First-principles data

| Crystal | Space group | System | Theory | Result |
|---|---|---|---|---|
| Sn2TaSSe5 | No. 8 | - | N12 | electronic DOS in a window of about ±0.4 eV centered on the Fermi energy 0.242 states/eV per atom |
| germanium | - | Be at a substitutional site, 1 out of 32 | DFT (PBEsol) | electronic DOS in a window of about ±0.4 eV centered on the Fermi energy 0.190 states/eV per atom |
| ordered Zr1.25Ti0.75N | No. 25 | neutral missing N atom (site 3 of 4), calculated in a cell of 36 atoms | hybrid DFT (HSE06) | electronic DOS in a window of about ±0.4 eV centered on the Fermi energy 0.431 states/eV per atom |
| CuCo | No. 160 | Ni replacing Co (site 1 of 4), 6.25% Ni-doped | DFT (PBEsol) | electronic DOS in a window of about ±0.4 eV centered on the Fermi energy 0.880 states/eV per atom; spin polarization near the Fermi level -57.61 %; net spin magnetic moment per cell 24.3 μ_B; highest spin moment of any atom 1.671 μ_B |